First-principles data

F_i in β-gallium sesquioxide (-1 charge state, 1 × 10²⁰ defects per cm³, excluding scattering by free carriers, isotropic average) was studied in r2SCAN + T-matrix and Boltzmann transport (remark: this method missed its lab check on dopants that give free carriers; the defect's scattering is probably a little low), where its κ_lat(200 K) equals 25.3 W m⁻¹ K⁻¹, its κ_lat(400 K) equals 12.0 W m⁻¹ K⁻¹ and its κ_lat(600 K) equals 8.03 W m⁻¹ K⁻¹.
Within PBEsol (partly with r2SCAN force constants) + T-matrix and Boltzmann transport, C_As in cubic boron monoarsenide [F-43m] (defect charge -1, concentration 1e20 cm⁻³, carrier-phonon scattering not included) (remark: the same calculation in r2SCAN missed its lab check on dopants that give free carriers; from a small supercell, whose images affect the defect strongly) is found to have a κ_lat(200 K) of 294 W m⁻¹ K⁻¹, a κ_lat(400 K) of 174 W m⁻¹ K⁻¹ and a κ_lat(600 K) of 133 W m⁻¹ K⁻¹.
Al_Ge in diamond-cubic germanium [Fd-3m] (defect charge -1, concentration 1e20 cm⁻³, carrier-phonon scattering not included) was studied in PBEsol (partly with r2SCAN force constants) + T-matrix and Boltzmann transport (remark: the same calculation in r2SCAN missed its lab check on dopants that give free carriers; the host's gap nearly or wholly closes in this functional), where its κ_lat(200 K) equals 63.8 W m⁻¹ K⁻¹, its κ_lat(400 K) equals 31.7 W m⁻¹ K⁻¹ and its κ_lat(600 K) equals 20.5 W m⁻¹ K⁻¹.
Within r2SCAN + T-matrix and Boltzmann transport, Cu_Si in zinc-blende carborundum (neutral defect with 3 unpaired electrons, concentration 1 × 10²⁰ cm⁻³) (remark: this method missed its lab check; leaves out scattering by the defect's spin or reorientation; may not be converged in the phonon mesh) is found to have a κ_lat(200 K) of 355 W m⁻¹ K⁻¹, a κ_lat(400 K) of 186 W m⁻¹ K⁻¹ and a κ_lat(600 K) of 131 W m⁻¹ K⁻¹.
Within PBEsol (partly with r2SCAN force constants) + T-matrix and Boltzmann transport, Nb_Ge in zinc-blende GeSi (ordered structure, charge state +1, off-center Nb, free-carrier scattering neglected, defect concentration 1 × 10²⁰ cm⁻³) (remark: the same calculation in r2SCAN missed its lab check on dopants that give free carriers; from a small supercell, whose images affect the defect strongly; the real, disordered material conducts heat much less well) is found to have a κ_lat(200 K) of 58.4 W m⁻¹ K⁻¹, a κ_lat(400 K) of 33.8 W m⁻¹ K⁻¹ and a κ_lat(600 K) of 25.0 W m⁻¹ K⁻¹.
I on Si's site in diamond cubic Si [Fd-3m] (charge +1, no free-carrier scattering, 1e20 defects/cm³) was studied in r2SCAN + T-matrix and Boltzmann transport (remark: this method missed its lab check on dopants that give free carriers; rough, as its electronic state depends on the k-points), where its κ_lat(200 K) equals 74.3 W m⁻¹ K⁻¹, its κ_lat(400 K) equals 46.0 W m⁻¹ K⁻¹ and its κ_lat(600 K) equals 34.3 W m⁻¹ K⁻¹.
Within HSE06 (partly with r2SCAN force constants) + T-matrix and Boltzmann transport, C on O's site in monoclinic HfO2 [P21/c] (threefold O site, charge +4, C relaxed off the site, like an interstitial beside a vacancy, no free-carrier scattering, 1e20 defects/cm³, averaged over directions) (remark: the same calculation in r2SCAN missed its lab check on dopants that give free carriers; the defect's scattering is probably a little low; the host's anharmonic force constants fit less well than usual) is found to have a κ_lat(200 K) of 12.3 W m⁻¹ K⁻¹, a κ_lat(400 K) of 7.19 W m⁻¹ K⁻¹ and a κ_lat(600 K) of 5.28 W m⁻¹ K⁻¹.
Cr on In's site in ZnInGaO4 [R3m] (ordered model, neutral, 3 unpaired electrons, 1e20 defects/cm³, averaged over directions) was studied in HSE06 (partly with r2SCAN force constants) + T-matrix and Boltzmann transport (remark: the same calculation in r2SCAN missed its lab check; leaves out scattering by the defect's spin or reorientation; the real, disordered material conducts heat much less well), where its κ_lat(200 K) equals 40.7 W m⁻¹ K⁻¹, its κ_lat(400 K) equals 17.0 W m⁻¹ K⁻¹ and its κ_lat(600 K) equals 10.7 W m⁻¹ K⁻¹.